{"formula": "monoclinic ZrO2", "case": "Y-Ta pair (Y_Zr–Ta_Zr), most stable geometry for each charge state", "xc": "DD-r2SCAN", "remark": "the supercell may bias an open shell's anisotropy; not checked against measurements", "minimum principal component of the elastic dipole tensor, charge state -1, Fermi level at the valence band maximum (positive for expansion) [eV]": 3.1, "second-largest principal value of the elastic dipole tensor Pij at q = -1 with the Fermi level at the valence band edge (positive sign for expansion) [eV]": 4.4, "elastic dipole tensor, max. principal value (q = -1, EF at VBM, > 0 for expansion) [eV]": 8.4}
{"formula": "hafnon (HfSiO4)", "case": "F-Al pair (F_O–Al_Si), most stable geometry for each charge state", "xc": "HSEsol", "remark": "not checked against measurements", "lowest principal value of the force dipole tensor at defect charge q = 0 (positive when it dilates the crystal) [eV]": 2.3, "middle principal value of the elastic dipole tensor Pij at q = 0 (positive = expands the crystal) [eV]": 6.3, "largest principal value of the elastic dipole tensor in charge state 0 (positive for lattice expansion) [eV]": 12.1}
{"formula": "CuAu-type In0.5Ga0.5As", "case": "Ga-site Pt (Pt_Ga), ordered alloy, lowest-energy configuration for each charge state", "xc": "DD-r2SCAN", "remark": "the spin is unsure; not checked against measurements", "minimum principal component of the elastic dipole tensor, charge state +1, Fermi level at the valence band maximum (positive for expansion) [eV]": -5.9, "second-largest principal value of the elastic dipole tensor Pij at q = +1 with the Fermi level at the valence band edge (positive sign for expansion) [eV]": -4.5, "elastic dipole tensor, max. principal value (q = +1, EF at VBM, > 0 for expansion) [eV]": 8.0}
{"formula": "alpha-GaN", "case": "vacancy-S pair (V_Ga–S_N), most stable geometry for each charge state", "xc": "DD-r2SCAN", "remark": "not checked against measurements", "minimum principal component of the elastic dipole tensor, charge state -1, Fermi level at the valence band maximum (positive for expansion) [eV]": 7.4, "second-largest principal value of the elastic dipole tensor Pij at q = -1 with the Fermi level at the valence band edge (positive sign for expansion) [eV]": 11.4, "elastic dipole tensor, max. principal value (q = -1, EF at VBM, > 0 for expansion) [eV]": 16.7}
{"formula": "4H-SiC", "case": "Mg-Be pair (Mg_Si–Be_Si), most stable geometry for each charge state", "xc": "HSEsol", "remark": "not checked against measurements", "lowest principal value of the force dipole tensor at defect charge q = 0 (positive when it dilates the crystal) [eV]": -2.8, "middle principal value of the elastic dipole tensor Pij at q = 0 (positive = expands the crystal) [eV]": 11.3, "largest principal value of the elastic dipole tensor in charge state 0 (positive for lattice expansion) [eV]": 13.9}
{"formula": "zircon-type ZrSiO4", "case": "H in an interstitial position (H_i), most stable configuration on the diffusion path", "xc": "DFT-PBEsol", "remark": "not checked against measurements", "minimum principal component of the elastic dipole tensor, charge state -1, Fermi level at the valence band maximum (positive for expansion) [eV]": -1.9, "second-largest principal value of the elastic dipole tensor Pij at q = -1 with the Fermi level at the valence band edge (positive sign for expansion) [eV]": 4.1, "elastic dipole tensor, max. principal value (q = -1, EF at VBM, > 0 for expansion) [eV]": 12.5}
{"formula": "B1 MgO", "case": "Ti-Li pair (Ti_Mg–Li_Mg), most stable geometry for each charge state", "xc": "DFT-HSE06", "remark": "the supercell may bias an open shell's anisotropy; not checked against measurements", "lowest principal value of the force dipole tensor at defect charge q = 0 (positive when it dilates the crystal) [eV]": -0.7, "middle principal value of the elastic dipole tensor Pij at q = 0 (positive = expands the crystal) [eV]": 1.0, "largest principal value of the elastic dipole tensor in charge state 0 (positive for lattice expansion) [eV]": 1.6}
{"formula": "low quartz (SiO2)", "case": "Si-site Au (Au_Si), most stable geometry for each charge state", "xc": "DFT-HSE06", "remark": "the supercell may bias an open shell's anisotropy; not checked against measurements", "minimum principal component of the elastic dipole tensor, charge state +1, Fermi level at the valence band maximum (positive for expansion) [eV]": -4.3, "second-largest principal value of the elastic dipole tensor Pij at q = +1 with the Fermi level at the valence band edge (positive sign for expansion) [eV]": 3.1, "elastic dipole tensor, max. principal value (q = +1, EF at VBM, > 0 for expansion) [eV]": 12.2}
{"formula": "cubic C", "sg": "Fd-3m, cubic", "case": "S-Al pair (S_C–Al_C), most stable geometry for each charge state", "xc": "DD-r2SCAN", "lowest principal value of the force dipole tensor at defect charge q = 0 (positive when it dilates the crystal) [eV]": 36.2, "middle principal value of the elastic dipole tensor Pij at q = 0 (positive = expands the crystal) [eV]": 45.8, "largest principal value of the elastic dipole tensor in charge state 0 (positive for lattice expansion) [eV]": 77.2}
{"formula": "diamond cubic Si", "sg": "Fd-3m", "case": "Se on Si's site next to interstitial Cl, in its lowest form at each charge", "xc": "DD-r2SCAN", "minimum principal component of the elastic dipole tensor, charge state +1, Fermi level at the valence band maximum (positive for expansion) [eV]": 4.3, "second-largest principal value of the elastic dipole tensor Pij at q = +1 with the Fermi level at the valence band edge (positive sign for expansion) [eV]": 6.0, "elastic dipole tensor, max. principal value (q = +1, EF at VBM, > 0 for expansion) [eV]": 33.8}
{"formula": "ordered Hf0.5Zr0.5O2", "sg": "Pc, monoclinic", "case": "Y-F pair (Y_Zr–F_O), ordered alloy, lowest-energy configuration for each charge state", "xc": "DFT-HSE06", "remark": "not checked against measurements", "lowest principal value of the force dipole tensor at defect charge q = 0 (positive when it dilates the crystal) [eV]": 5.7, "middle principal value of the elastic dipole tensor Pij at q = 0 (positive = expands the crystal) [eV]": 8.1, "largest principal value of the elastic dipole tensor in charge state 0 (positive for lattice expansion) [eV]": 12.0}
{"formula": "polar orthorhombic HfO2", "sg": "Pca21, orthorhombic", "case": "Y-Ta pair (Y_Hf–Ta_Hf), most stable geometry for each charge state", "xc": "DFT-HSE06", "remark": "not checked against measurements", "lowest principal value of the force dipole tensor at defect charge q = 0 (positive when it dilates the crystal) [eV]": 2.4, "middle principal value of the elastic dipole tensor Pij at q = 0 (positive = expands the crystal) [eV]": 4.2, "largest principal value of the elastic dipole tensor in charge state 0 (positive for lattice expansion) [eV]": 8.2}
{"formula": "alpha-Al2O3", "case": "Si-Ca pair (Si_Al–Ca_Al), most stable geometry for each charge state", "xc": "DFT-r2SCAN", "remark": "not checked against measurements", "minimum principal component of the elastic dipole tensor, charge state -2, Fermi level at the valence band maximum (positive for expansion) [eV]": 15.0, "second-largest principal value of the elastic dipole tensor Pij at q = -2 with the Fermi level at the valence band edge (positive sign for expansion) [eV]": 43.7, "elastic dipole tensor, max. principal value (q = -2, EF at VBM, > 0 for expansion) [eV]": 48.2}
{"formula": "tetragonal GeO2", "case": "vacancy-Sb pair (V_O–Sb_Ge), most stable geometry for each charge state", "xc": "DFT-HSE06", "remark": "the pair may not be bound; not checked against measurements", "minimum principal component of the elastic dipole tensor, charge state +3, Fermi level at the valence band maximum (positive for expansion) [eV]": 6.9, "second-largest principal value of the elastic dipole tensor Pij at q = +3 with the Fermi level at the valence band edge (positive sign for expansion) [eV]": 23.6, "elastic dipole tensor, max. principal value (q = +3, EF at VBM, > 0 for expansion) [eV]": 24.6}
{"formula": "cubic Y2O3", "sg": "Ia-3, cubic", "case": "Y-site Sb (Sb_Y), most stable geometry for each charge state", "xc": "DFT-HSE06", "remark": "not checked against measurements", "minimum principal component of the elastic dipole tensor, charge state +2, Fermi level at the valence band maximum (positive for expansion) [eV]": -9.4, "second-largest principal value of the elastic dipole tensor Pij at q = +2 with the Fermi level at the valence band edge (positive sign for expansion) [eV]": -9.4, "elastic dipole tensor, max. principal value (q = +2, EF at VBM, > 0 for expansion) [eV]": -6.1}
{"formula": "wurtzite AlN", "case": "Mg-Ge pair (Mg_Al–Ge_Al), most stable geometry for each charge state", "xc": "DFT-r2SCAN", "remark": "the pair may not be bound; not checked against measurements", "minimum principal component of the elastic dipole tensor, charge state -2, Fermi level at the valence band maximum (positive for expansion) [eV]": 12.8, "second-largest principal value of the elastic dipole tensor Pij at q = -2 with the Fermi level at the valence band edge (positive sign for expansion) [eV]": 22.2, "elastic dipole tensor, max. principal value (q = -2, EF at VBM, > 0 for expansion) [eV]": 23.1}